Computed values

Task: estimate the ωB97M-V//r²SCAN+rVV10 result for the reaction O-H* + Mo(NtBu)2(NMe2)2 → O-Mo(NtBu)2(NMe2)* + HNMe2 (Mo(NtBu)2(NMe2)2 = bis(tert-butylimido)bis(dimethylamido)molybdenum) at a full inhibitor layer of bis(dimethylamino)dimethylsilane (bound by SiMe2(NMe2)2 + H* → SiC4H12N* + C2H7N; 2.1 per nm²), less one molecule per cell, on amorphous SiO2 with 4.1 OH per nm² (1.45 nm² cell) (remark: not checked against measurements; from a constrained structure, not a true saddle; one patch of a glass that a learned potential made; the reference layer relaxed to a lower form; the slab has a lower form).
Answer: transition-state energy referenced to the reactants at infinite separation -0.66 eV and barrier height measured from the adsorbed state 0.33 eV

Q: What does r²SCAN+rVV10 give for a surface Ru atom (bonded to 6 Al and 4 Ru, and to Cl of the adsorbate; 0.1 Å above the adsorbate-free surface's top heavy atom; one of 2 alike) beside reacted SiH3Cl (split into SiH (on Ru), 2 × H (on Ru) and Cl (on Al and Ru)) on clean RuAl(110) (adsorption density 1.00 nm⁻²) (remark: other products may be lower)?
A: The length of the shortest ruthenium–aluminum bond is 2.52 angstrom, the maximum bond distance r_max(Ru–Al) is 2.66 angstrom, the length of the shortest ruthenium–ruthenium bond is 2.94 angstrom, the longest Ru–Ru bond length is 3.03 angstrom and the r(Ru_surf–Cl_ads) is 2.49 angstrom.

Q: What does transition-state theory on r²SCAN+rVV10 give for the reaction Ru(chd)(CO)3 → Ru(chd)(CO)2* + CO* (Ru(chd)(CO)3 = tricarbonyl(1,3-cyclohexadiene)ruthenium) at a full inhibitor layer of pyridine (bound by pyridine → pyridine*; 2.5 per nm²) on pristine Ru(0001) (in-plane cell area 1.57 nm², pressure of the gas 10 Pa) (remark: not checked against measurements; from a constrained structure, not a true saddle; the inhibitors move aside, over an unknown barrier; the rate leaves out the wait in a deeper state, so may be far too fast; the top may be a constrained point on the way into the layer; with estimated vibrations)?
A: The log10(r_net / s⁻¹) per site at 150 °C, competing reactions neglected is -8.1, the log10(r_net / s⁻¹) per site at 250 °C, competing reactions neglected is -7.2 and the log10(r_net / s⁻¹) per site at 350 °C, competing reactions neglected is -6.6.

Task: estimate the PBEsol ΔSCF on r²SCAN+rVV10 geometries result for a Sn atom (in C4H12N2Sn; bonded to 2 N, and to 4 W of the surface) of reacted Sn(NMe2)4 (split into C4H12N2Sn (on W) and 2 × C2H6N (on W)) on bare W(110) surface (adsorption density 0.88 nm⁻²) (remark: its lab check passed, but had no case like this; its calibration, in a metal, may not carry over; other products may be lower).
Answer: tin 3d5/2 electron binding energy below the Fermi level after calibration against a single experimental peak 485.16 eV

Task: estimate the DFT (PBEsol) result for Lu5Tl3 (space group No. 193) (DFT-r2SCAN optimised crystal structure).
Answer: average Fermi velocity 1.96 ×10⁵ m/s

Q: What does r²SCAN+rVV10 give for the reaction Hf-N + H2O → Hf-OH + H-N of one molecule with one Hf-N bond in amorphous Hf2Si2O5N2 (at one 2.01 Å bond picked for a low transition state, with the attacked Hf bonded to 3 O and 2 N, and the leaving N to 4 Hf at angles of 96°, 103° and 151° to the bond) (remark: a learned potential made the glass; other bonds change too)?
A: The ZPE correction to the energy of the unreacted molecule next to the bond (relative to the free gas and bare glass) is 0.11 eV.

Task: estimate the ωB97M-V with measured sublimation enthalpies and rev-vdW-DF2's formation energy of the solid result for the reaction 3 Rh(Me-amd)(CO)2(g) + 2 Si2H6(g) → Rh3Si4(s) + 3/2 CH3CHNCH3(g) + 3/2 CH3NCCH2(g) + 3 HCN(g) + 6 CO(g) + 9 H2(g) (Me-amd: N,N'-dimethylacetamidinate) (remark: this method missed its lab check).
Answer: enthalpy of reaction at 298 K 0.77 eV

Q: What does r2SCAN meta-GGA give for an In dangling bond (backed by two P and one O) near the interface of Al2O3 on In-terminated InP(001) (0.4 Å into the InP from interface 1, the upper cation-terminated (001) face of InP against Al2O3, Fermi level at the VBM of InP, against H2 molecules) (remark: one site in one model; includes a wider rearrangement of the stack; not checked against measurements)?
A: The E^f (q = +1), H-passivated site as reference is -0.52 eV.

Q: What does r²SCAN+rVV10 give for wurtzite AlN doped with 41.7% Sc on the cation sites ((0001) film, biaxial strain ε = 0%, one Al28Sc20N48 quasirandom cell, no domain walls) (remark: not checked against measurements)?
A: The piezoelectric stress constant e31 is -0.79 C/m2, the piezoelectric stress constant e15 is -0.21 C/m2 and the effective piezoelectric stress coefficient e31,f of a clamped film is -3.18 C/m2.

Task: estimate the DFT-LDA result for polar orthorhombic ZrO2 (space group Pca2_1) with 6.25% of the cations replaced by Si and 6.25% by Ce (zero stress, one Zr28Si2Ce2O64 special quasirandom structure (SQS)) (remark: not checked against measurements).
Answer: B_VRH 201 GPa and GH 92 GPa

Q: What does r2SCAN meta-GGA give for an added fluorine atom in amorphous TiN (averaged over structural models, ZPE neglected) (remark: not checked against measurements; a cell of the glass isn't fully settled; a most stable site has a host atom moved to another place, and a lower one may have been missed; a learned potential made the glass)?
A: The lowest site solution energy per atom referenced to gaseous F2 is -4.60 eV.

Task: estimate the HISS result for self-trapped holes (a peroxide at charge +2) in amorphous In-Ga-Zn oxide (In:Ga:Zn = 5:1:3) (on atoms within a few Å of an O site at the top of the valence band, originally bonded to Zn at 1.98 Å, Ga at 1.99 Å, Zn at 2.16 Å, In at 2.16 Å) (remark: a learned potential made the glass; not checked against measurements, and a related check on crystals missed; a single hole may be bound too weakly; one site in one model).
Answer: charge-state transition level (2+/+) under the CBM 0.93 eV, charge-state transition level (+/0) under the CBM 2.30 eV, charge-state transition level (2+/+) referenced to the VBM 2.03 eV and charge-state transition level (+/0) referenced to the VBM 0.67 eV